According to PBE, tetragonal BaO2 (I4/mmm) has an effective mass of electrons of 0.59 m0.
At the MACE-MPA-0 (machine-learned potential) level, InGaNAs (Pm) (superlattice with 1/1 periodicity) shows a Debye temperature from elastic constants of 258.7 K.
At the PBEsol level, Mg3AsP (P-3m1) (superlattice with 2/2 periodicity) shows an orientationally averaged effective hole mass (harmonic average) of 0.233 m0, a G_VRH of 27.65 GPa, an E_Hill of 71.97 GPa, an elastic stiffness coefficient c11 of 108.6 GPa, an elastic stiffness coefficient c12 of 52.72 GPa and an elastic stiffness coefficient c13 of 31.73 GPa.
At the PBEsol level, hexagonal FeTe shows a mass density of 8.810 g/cm³, a mean distance to the closest neighbouring atom of 2.555 angstrom, a unit-cell parameter a of 4.009 angstrom, a cell parameter along the c axis of 4.967 angstrom and an average bond length from Fe to its 8 closest atoms of 2.591 angstrom. Measurements on FeTe (P63/mmc) find a = 3.81, c = 5.66 Å (NiAs type (B8)). Measurements on FeTe (tetragonal, P4/nmm) find a density of 6.8 g/cm³ (298 K).
At the PBE+D3(BJ) level, a nanosheet of Hf2N2IBr (bilayer, one layer rotated by 180°, I directly above N) shows a computed minimum direct energy gap of 1.875 eV.
According to PBEsol, InB2P2As (I-4m2) has a unit-cell parameter a of 3.488 angstrom, a cell parameter along the c axis of 15.90 angstrom, a mass density of 4.693 g/cm³, a mean distance to the closest neighbouring atom of 2.115 angstrom and an average bond length from In to its 4 closest atoms of 2.472 angstrom.
At the PBE level, a nanosheet of VTeSe (bilayer, one layer rotated by 180°, Se directly above V) (remark: doubtful) shows an E_vac − E_F of 4.74 eV.
At the PBEsol level, HfZnCd (Pma2) (superlattice with 2/2 periodicity) shows a mass density of 10.96 g/cm³, a mean distance to the closest neighbouring atom of 2.741 angstrom, a unit-cell parameter a of 5.365 angstrom, a lattice parameter b of 7.528 angstrom, a cell parameter along the c axis of 5.348 angstrom and an average bond length from Zn to its 6 closest atoms of 2.634 angstrom.